Calculated properties

compound & space group & case & experiment & method & remark & CBM effective mass [mₑ] \\
\hline
ordered AlP0.75As0.25 & P-4m2 & - & - & LDA & - & 0.31 \\
BeZnS2 & P-4m2 & - & - & RPBE & - & 0.30 \\
cubic boron monoarsenide & - & - & - & GFN1-xTB (tight binding) & - & 0.35 \\
KMgH3 & Pm-3m & - & - & PBE & - & 0.36 \\
B2AlN3 & I-4m2 & - & - & PBEsol+D3 & - & 0.43 \\
6H-carborundum & P63mc & +3% [0001] uniaxial strain, lateral dimensions fixed & unstrained SiC (6H, P63mc): electron mass = 0.69 m_e & PBE+D3(BJ) & - & 0.67 \\
SrGaGeH & P3m1 & - & - & PBEsol & doubtful & 0.26 \\
zinc-blende AlP & F-43m & at 0.5 GPa & - & PBEsol & - & 0.32 \\
Li2Se & Fm-3m & on the lattice of Li2S & - & r2SCAN & - & 0.35 \\
zinc monoxide & - & - & electron mass = 0.28 m_e (hexagonal (C6v), single crystal) & PBE & - & 0.16 \\
cubic boron monophosphide & - & biaxially strained by -0.75% in the (110) plane & unstrained BP (zincblende, F-43m): electron mass = 0.67 m_e (300 K) & PBEsol & - & 0.32 \\
zinc telluride & - & biaxially strained by -1% in the (001) plane & unstrained ZnTe (F-43m): electron mass = 0.124 m_e & WC & - & 0.08 \\
aluminium nitride & - & biaxially strained by -1% in the (0001) plane & - & PBEsol & - & 0.30 \\
InAl2N3 & I-4m2 & -4.5% biaxial strain in the (001) plane & - & LDA & - & 0.23 \\
CsAu3Se2 & P-3m1 & - & - & PBEsol & - & 0.35 \\
vacancy-ordered double perovskite rubidium hexachlorotitanate(IV) & - & - & - & PBEsol & doubtful & 2.23 \\
fluorite cadmium difluoride & Fm-3m & at 6 gigapascals & CdF2 (Fm-3m) at ambient pressure: electron mass = 0.4 m_e & WC & - & 0.37 \\
HfSiC2 & P3m1 & - & - & PBE & - & 0.35 \\
CuAu-ordered Ga0.5Al0.5N & - & - & - & PBEsol & - & 0.25 \\
rock-salt calcium monoselenide & - & ε_[001] = +2.25%, uniaxial & - & PBEsol & doubtful & 0.38 \\
In2GaN3 & Immm & constrained to the Sc2GaN3 lattice & - & vdW-DF-cx & - & 0.27 \\
double perovskite Cs2NaYBr6 & - & - & - & r2SCAN & doubtful & 1.33 \\
zinc-blende ZnSe & F-43m & at 1.5 GPa & ZnSe (zincblende, F-43m) at ambient pressure: electron mass = 0.14 m_e & GLLB-SC & - & 0.12 \\
gallium monophosphide & - & - & electron mass = 0.35 m_e (zincblende) & LDA (VWN) & - & 0.30 \\
Ga2AlP3 & P3m1 & - & - & PBE+D3 & - & 0.40 \\
indium monophosphide & - & ε_[110] = -2.4%, uniaxial & unstrained InP (zincblende, F-43m): electron mass = 0.08 m_e (298 K) & PBE+D3 & - & 0.05 \\
GaAl2N3 & I4/mmm & -2.25% biaxial strain parallel to (100), zero out-of-plane strain & - & r2SCAN & - & 0.51 \\
AgNCO & R3m & - & - & TASK & - & 0.68 \\
antifluorite dipotassium selenide & - & - & - & GLLB-SC & - & 0.41 \\
rorisite (CaFCl) & P4/nmm & +3% biaxial strain in the (001) plane, other dimensions held & - & LDA & - & 0.67 \\
antiperovskite potassium auride oxide & - & biaxially strained by -1.5% in the (001) plane & - & r2SCAN & doubtful & 0.38 \\
zinc germanium dinitride & R-3m & biaxially strained by +1.2% in the (0001) plane & - & PBE & - & 0.45 \\